We ran r2SCAN meta-GGA on MgSnTeO6 (P321) and found that its hull distance is 0.0 meV per atom, its E_coh is 4.53 eV per atom, its calculated density is 5.87 g/cc and its SOC-corrected formation energy is -1.817 eV per atom.